Calculated properties

With r2SCAN+rVV10, we obtain for RbNa3Ca4Cl12 (#204) an EFG Vzz (Rb) of 0.00 ×10²¹ V/m², an EFG Vzz (Na) of 1.69 ×10²¹ V/m², an asymmetry parameter η of the Na EFG tensor of 0.14, an absolute value of the nuclear quadrupole coupling constant of sodium of 4.25 MHz, a highest nuclear quadrupole resonance frequency of sodium of 2.13 MHz and an EFG Vzz (Ca) of 0.05 ×10²¹ V/m².
With r2SCAN+U, we obtain for SrLaTi2O6 (I-42m) an EFG Vzz (Sr) of -4.37 ×10²¹ V/m², an asymmetry parameter η of the Sr EFG tensor of 0.00, an absolute value of the nuclear quadrupole coupling constant of strontium of 32.2 MHz, a highest nuclear quadrupole resonance frequency of strontium of 5.37 MHz, an EFG Vzz (La) of -11.4 ×10²¹ V/m² and an asymmetry parameter η of the La EFG tensor of 0.00.